First-principles data

When gaseous AlCl2(NC4H8) (NC4H8: pyrrolidino) is calculated with PBE0-D3(BJ), the dipole moment is 2.56 D, the HOMO level is -6.85 eV, the calculated H-L gap is 6.00 eV, the E_ZPVE is 323.6 kJ/mol, the standard entropy S° at 298 K is 407 J/(mol K) and the harmonic IR peak position of the most intense band is 611 1/cm.
When gaseous BCl3(NHMe2) is calculated with PBE0-D3(BJ), the dipole moment is 6.45 D, the HOMO level is -7.92 eV, the calculated H-L gap is 7.26 eV, the E_ZPVE is 277.0 kJ/mol, the standard entropy S° at 298 K is 387 J/(mol K) and the harmonic IR peak position of the most intense band is 794 1/cm.
When gaseous ZrC8H24N4, the monomer of Zr2(NMe2)8 (from the crystal with space group C2/c, 2 formula units per primitive cell, hypothetical packing copied from the Hf analogue) is calculated with rev-vdW-DF2, the dipole moment is 0.00 D.
When gaseous Ga(triaz)3 (triaz: 1,3-diisopropyltriazenido) is calculated with PBE0-D3(BJ), the dipole moment is 0.12 D, the HOMO level is -6.06 eV, the calculated H-L gap is 5.66 eV, the E_ZPVE is 1615.8 kJ/mol, the standard entropy S° at 298 K is 884 J/(mol K) and the harmonic IR peak position of the most intense band is 1452 1/cm.
We ran scalar-relativistic r²SCAN on an isolated pair of neutral Lu and Bi atoms (lowest electronic state found, positive if the Bi end is positive) and found that its net electric dipole at a pair distance of 1.6 Å is -0.88 D, its net electric dipole at a pair distance of 1.8 Å is -1.47 D, its net electric dipole at a pair distance of 2 Å is -2.86 D, its net electric dipole at a pair distance of 2.2 Å is -4.15 D, its net electric dipole at a pair distance of 2.4 Å is -5.09 D and its net electric dipole at a pair distance of 2.6 Å is -5.71 D.
We ran scalar-relativistic r²SCAN on the isolated neutral Zr–Cs diatomic system (lowest electronic state found, positive if the Cs end is positive) and found that its net electric dipole at a pair distance of 0.35 Å is -2.55 D, its net electric dipole at a pair distance of 0.4 Å is -3.51 D, its net electric dipole at a pair distance of 0.45 Å is -3.84 D, its net electric dipole at a pair distance of 0.5 Å is -2.60 D, its net electric dipole at a pair distance of 0.6 Å is -2.49 D and its net electric dipole at a pair distance of 0.7 Å is 1.38 D.
We ran ωB97X-D3(BJ) on gaseous Ir(CH3)F5 and found that its dipole moment is 3.66 D.
We ran ωB97M-V without VV10//ωB97X-D3(BJ) on gaseous Si(NHtBu) (name: (tert-butylamido)silicon) and found that its dipole moment is 2.36 D.
We ran rev-vdW-DF2 on gaseous Mo(C8H11N)(CO)3 (C8H11N has SMILES CN(C)c1ccccc1) (from the crystal with space group P-1, 4 formula units per primitive cell, hypothetical packing copied from the Cr analogue) and found that its dipole moment is 7.86 D and its average Mo-C bond distance is 2.250 Å.
When gaseous ZnC7H14O, the monomer of Zn4(C5H9O)4(Et)4 (C5H9O has SMILES [O-]C1CCCC1) (from the crystal with space group P21, 2 formula units per primitive cell) is calculated with rev-vdW-DF2, the dipole moment is 1.57 D.
We ran scalar-relativistic r²SCAN on the isolated neutral F–Zr diatomic system (lowest electronic state found, positive if the Zr end is positive) and found that its net electric dipole at a pair distance of 1 Å is -3.07 D, its net electric dipole at a pair distance of 1.1 Å is -2.49 D, its net electric dipole at a pair distance of 1.2 Å is -1.70 D, its net electric dipole at a pair distance of 1.3 Å is -2.02 D, its net electric dipole at a pair distance of 1.4 Å is -1.37 D and its net electric dipole at a pair distance of 1.5 Å is 0.67 D.
When gaseous IrH(SiHCl2)Cp is calculated with ωB97X-D3(BJ), the dipole moment is 2.97 D.